FeCo₃B₄ (space group Pm, no. 6), -0.75% uniaxial strain along [010] | OFR2 | DOS within ~0.2 eV of EF: 0.430 states/eV per atom | spin polarization near the Fermi level: -43.97 % | largest local magnetic moment (spin contribution): 1.091 Bohr magnetons